Computed values

reaction intermediate for the protolytic cleavage SiCl(NH2)3 + NH3 → Si(NH2)4 + HCl (gas phase), singlet state, with the old H-N and the new Si-N as its only reacting bonds / PW6B95-D3(BJ)//ωB97X-D3(BJ) (remark: not checked against measurements) / enthalpy at 298 K relative to the separated reactants 9.1 kJ/mol
the reactant complex of the gas-phase protolysis Nb(OH)2F3 + H2O → Nb(OH)3F2 + HF, singlet / ωB97M-V//ωB97X-D3(BJ) (remark: not checked against measurements) / enthalpy at 298 K relative to the separated reactants -64.9 kJ/mol
prereaction complex for gas-phase formation of Mo(CH3S)Cl3 and HCl from MoCl4 and CH3SH by protonolysis, triplet multiplicity / PW6B95-D3(BJ)//ωB97X-D3(BJ) (remark: not checked against measurements) / enthalpy at 298 K relative to the separated reactants -70.7 kJ/mol
prereactive complex in the gas-phase abstraction reaction of RuCl2(CO)3 with CH3 forming RuCl(CO)3 and CH3Cl, 2S+1 = 2 / ωB97M-V//ωB97X-D3(BJ) (remark: not checked against measurements) / enthalpy at 298 K relative to the separated reactants -92.2 kJ/mol